DFT results

1. an In vacancy near the interface of Al2O3 on cation-terminated In0.5Ga0.5As(001), 9.3 Å into the In0.5Ga0.5As from interface 2, the lower cation-terminated (001) face of In0.5Ga0.5As against Al2O3, at a site bonded to 4 As: r2SCAN (remark: one site in one model; a metastable level in HSE06; the defect moves or rebonds away from this site; the same calculation in HSE06 missed its lab check) (+1/-1) charge transition level above the VBM of In0.5Ga0.5As 0.16 eV